Simulation summary

Task: estimate the ωB97M-V//ωB97X-D3(BJ) result for dissociative ionization of gas-phase TiCl₄(OH₂) by electron impact to give TiCl₃(OH₂)⁺ + Cl + 2e⁻ (remark: not checked against measurements).
Answer: thermochemical onset at 0 K 10.82 eV